InGaZnO4 (P2/m), platinum atom occupying a gallium lattice site (PtGa), Ga and Zn ordered in rows, charge +2, spin 1/2, about C1 symmetry, nucleus: Zn with 4 O at 1.94 to 2.10 Å, 3.51 Å from the atom with the most spin / PBEsol on HSE06 geometries / ⁶⁷Zn quadrupolar coupling constant C_Q 27.8 MHz / spin density integrated over the atom's Voronoi cell 0.017 electrons
gas-phase reaction SiMe3(iPr) → SiHMe3 + propene / transition-state theory on r²SCAN-D4//PBE0-D3(BJ) (remark: not checked against measurements) / lg(k∞/s⁻¹) at T = 200 °C -26.3 / lg(k∞/s⁻¹) at T = 300 °C -19.4 / lg(k∞/s⁻¹) at T = 400 °C -14.6
the gas-phase dissociative electron attachment e⁻ + LuMe → Lu + CH3⁻ / B2GP-PLYP-D3(BJ)//ωB97X-D3(BJ) (remark: not checked against measurements; an atom's spin-orbit lowering may be too small) / thermodynamic energy threshold E_thr at 0 K 3.26 eV
Al2Ti (Cmmm), anti-site disordering, chemical long-range order 0.74 on a scale from 0 for random to 1 for ordered / DFT-PBEsol (remark: run without spin, though such a defect may be magnetic) / N(E_F) 0.61 states/(eV atom) / total energy per atom referenced to the perfect lattice 0.104 eV atom⁻¹
acid dissociation [Ge(HO2)(OH)3(H2O)] ⇌ [Ge(HO2)(OH)4]⁻ + H⁺ in water, ligand, in any protonation state: peroxide / ωB97M-V/SMD//B3LYP-D4 with no outer waters and a literature proton hydration energy (remark: this method missed its lab check; the method's mean absolute error on like measurements is 4.1 log units) / pK_a at 25 °C 2.3 / standard free energy of reaction (ΔG°_r, 25 °C) 13.1 kJ/mol
diamond cubic Si, lithium-boron pair (Li_i–B_Si), defect charge 0, point group C3v / HSE06 at r²SCAN's lattice / average B–Si bond length (4 bonds of the defect B, 64-site supercell, single k-point) 2.126 Å / Li-B bond distance at the defect in the 64-site cell with one k-point 2.207 Å
one HF molecule on free-standing monolayer h-BN with a ten-atom hole (two fused rings) whose 8 rim atoms each carry one H, the relaxed defect's two sides differ, and one is called the upper / RPBE-D3(0) on r²SCAN+rVV10 geometries (remark: r2SCAN+rVV10 missed its lab check on the few such cases measured; partly strain, at r2SCAN+rVV10's lattice constant; only a gas that has settled in a well meets a barrier) / permeation TS energy (gas-phase reference) -0.243 eV
C1 (fluorite) NiSi2(111) with Si termination and O coverage of 15.9 × 10¹⁴ atoms cm⁻² (randomly deposited, annealed), ensemble average of 2 samples, bulk truncated with the top layer 0.78 Å above the next (Ni) layer, lateral cell area 151 Å² / r²SCAN + Boltzmann transport (remark: this method missed its lab check on pure metals) / drift-momentum loss fraction 1 − p on electron scattering (specular = 0) 0.734 / surface-scattering contribution to the resistivity–thickness product per surface, thick-film limit 22.25 μΩ cm nm
Ce-substituted Pca2₁ Hf0.5Zr0.5O2, 6.25% of cation sites, in-plane lattice fixed to the polar phase's (001) plane at 0% biaxial strain, most stable orientation of this phase, one Hf15Zr15Ce2O64 special quasirandom structure / r²SCAN+rVV10 / mean Bader charge on Ce atoms 2.41 e / mean Bader charge on Hf atoms 2.73 e / mean Bader charge on Zr atoms 2.69 e / mean Bader charge on O atoms -1.35 e
reaction of the F⁻ anion with Si(OH)3–OSi(OH)3 (model compound for SiO2) that cleaves the Si–O linkage in water, extra explicit waters: 6, etchant: 1 M, mechanism: associative / ωB97M-V/C-PCM//B3LYP-D4 (remark: this method missed its lab check) / ΔG‡ at 25 °C (maximum rise in G from the reactants or any prior minimum) 61.3 kJ/mol / log10 of the per-bond transition state theory rate in s⁻¹ at 25 °C in 1 M etchant 2.1
gaseous MoH3, name: molybdenum trihydride / binary-encounter-Bethe (BEB) theory on Hartree-Fock orbitals with an ωB97M-V threshold (remark: not checked against measurements; Hartree-Fock's electronic state may differ from DFT's) / total electron impact ionisation cross-section at 70 eV 6.80 Å² / total electron impact ionisation cross-section at 100 eV 6.46 Å² / total electron impact ionisation cross-section at 200 eV 5.01 Å² / total electron impact ionisation cross-section at 500 eV 2.91 Å² / total electron impact ionisation cross-section at 1000 eV 1.75 Å²
α-Al2O3, nitrogen-nitrogen pair (NO–NO), charge 0, C1 symmetry, local vibrational mode: the only one, shared by the defect's N and N / PBEsol at r²SCAN's lattice (remark: its lab check passed, but had no case like this; may lie within the host's longitudinal optical band) / vibrational frequency in the harmonic approximation 891 cm^-1